Computed values

Compound, System, Method, Remark, "Core-level C 1s binding energy (from the Fermi level, calibrated to one measured line) [eV]"
clean (0001) surface of ruthenium, "C atom (bonded to H and 2 C, and to 3 Ru of the surface) of intact adsorbed HfCp2Me2, surface coverage 0.99 nm⁻²", RPBE ΔSCF on r²SCAN+rVV10 geometries, "its lab check passed, but had no case like this; partly dissociated, with a bond stretched by over 18%", 284.89